Pt3Si4 (C2/m) by MACE-MPA-0 (machine-learned potential) -> elastic constant C44 38.99 GPa, Poisson's ratio (Hill average) 0.399, longitudinal speed of sound in a polycrystal 4.608 km/s, transverse speed of sound in a polycrystal 1.886 km/s, elastic Debye temperature 252.0 K
TaTi3Bi2P2 (P3m1) by HSE (remark: doubtful: it includes the strain energy of another functional's geometry) -> formation energy -0.72 eV per atom